{"formula": "the aqueous reaction HF + Ge(OH)(SiH3)3 → H2O + GeF(SiH3)3", "case": "undissociated molecules at 1 mol/L in pure water, no explicit solvent", "xc": "DLPNO-CCSD(T)/CBS//B3LYP-D4 plus ωB97M-V/SMD solvation", "remark": "checked against only a few measurements; the continuum hydrates HF too weakly", "ΔG_rxn at 25 °C [kJ/mol]": -27.2}
{"formula": "aqueous reaction CH3C(O)OOH + H12Si6 (SMILES [SiH2]1[SiH2][SiH2][SiH2][SiH2][SiH2]1) → CH3COOH + H12OSi6 (SMILES O1[SiH2][SiH2][SiH2][SiH2][SiH2][SiH2]1)", "case": "undissociated solutes at 1 mol L⁻¹ in pure water, no explicit solvent molecules", "xc": "DLPNO-CCSD(T)/CBS//B3LYP-D4 plus ωB97M-V/SMD solvation", "remark": "checked against only a few measurements", "ΔG_rxn at 25 °C [kJ/mol]": -484.0}
{"formula": "reaction Si(CH3)3(NHSiF3) + H2O → Si(CH3)3(NH2) + SiF3(OH) in aqueous solution", "case": "undissociated solutes at 1 mol L⁻¹ in pure water, no explicit solvent molecules", "xc": "PBE0-D3(BJ)/SMD//B3LYP-D4", "remark": "checked against only a few measurements", "ΔG_rxn at 25 °C [kJ/mol]": -16.1}
{"formula": "H3PO4 + Si(OH)3(OIn(OH)2(H2O)) → P(O)(OH)2(OIn(OH)2(H2O)) + Si(OH)4 (in aqueous solution)", "case": "undissociated solutes at 1 mol L⁻¹ in pure water, no explicit solvent molecules", "xc": "ωB97M-V/C-PCM//B3LYP-D4", "remark": "checked against only a few measurements", "ΔG_rxn at 25 °C [kJ/mol]": -19.9}
{"formula": "reaction CH3C(O)OOH + GeF(OH)2(GeH3) → CH3COOH + GeF(OH)2(OGeH3) in aqueous solution", "case": "undissociated solutes at 1 mol L⁻¹ in pure water, no explicit solvent molecules", "xc": "ωB97M-V/C-PCM//B3LYP-D4", "remark": "checked against only a few measurements", "ΔG_rxn at 25 °C [kJ/mol]": -357.3}
{"formula": "reaction S(O)2(OH)(OOH) + Ge(OH)3(SiH3) → H2SO4 + Ge(OH)3(OSiH3) in aqueous solution", "case": "undissociated solutes at 1 mol L⁻¹ in pure water, no explicit solvent molecules", "xc": "ωB97M-V/SMD//B3LYP-D4", "remark": "checked against only a few measurements", "ΔG_rxn at 25 °C [kJ/mol]": -467.0, "electronic energy difference ΔEel (products minus reactants) [kJ/mol]": -469.7}
{"formula": "reaction HF + W(O)2(OH)(NHW(O)2(OH)) → W(O)2(OH)(NH2) + W(O)2F(OH) in aqueous solution", "case": "undissociated solutes at 1 mol L⁻¹ in pure water, no explicit solvent molecules", "xc": "PBE0-D3(BJ)/SMD//B3LYP-D4", "remark": "checked against only a few measurements; the continuum hydrates HF too weakly", "ΔG_rxn at 25 °C [kJ/mol]": -59.5}
{"formula": "reaction HCl + Sc(OH)2(OScCl2(H2O))(H2O) → ScCl3(H2O) + Sc(OH)3(H2O) in water", "case": "undissociated solutes at 1 mol L⁻¹ in pure water, no explicit solvent molecules", "xc": "ωB97M-V/C-PCM//B3LYP-D4", "remark": "checked against only a few measurements", "ΔG_rxn at 25 °C [kJ/mol]": 4.1}
{"formula": "reaction SiHF(SiH3)2 + NH2OH → SiF(ONH2)(SiH3)2 + H2 in aqueous solution", "case": "undissociated solutes at 1 mol L⁻¹ in pure water, no explicit solvent molecules", "xc": "ωB97M-V/C-PCM//B3LYP-D4", "remark": "checked against only a few measurements", "ΔG_rxn at 25 °C [kJ/mol]": -70.7}
{"formula": "reaction HF + SiH2(NH2)(SiH3) → SiH2F(NH2) + SiH4 in aqueous solution", "case": "undissociated solutes at 1 mol L⁻¹ in pure water, no explicit solvent molecules", "xc": "ωB97M-V/SMD//B3LYP-D4", "remark": "checked against only a few measurements; the continuum hydrates HF too weakly", "ΔG_rxn at 25 °C [kJ/mol]": -156.1, "electronic energy difference ΔEel (products minus reactants) [kJ/mol]": -151.7}
{"formula": "reaction SiF3(CH2SiH3) + S(O)2(OH)(OOH) → SiF3(OCH2SiH3) + H2SO4 in aqueous solution", "case": "undissociated solutes at 1 mol L⁻¹ in pure water, no explicit solvent molecules", "xc": "DLPNO-CCSD(T)/CBS//B3LYP-D4 plus ωB97M-V/SMD solvation", "remark": "checked against only a few measurements", "ΔG_rxn at 25 °C [kJ/mol]": -320.5}
{"formula": "reaction H2O + Si(OH)3(SiH2PH2) → Si(OH)4 + SiH3(PH2) in aqueous solution", "case": "undissociated solutes at 1 mol L⁻¹ in pure water, no explicit solvent molecules", "xc": "ωB97M-V/C-PCM//B3LYP-D4", "remark": "checked against only a few measurements", "ΔG_rxn at 25 °C [kJ/mol]": -133.5}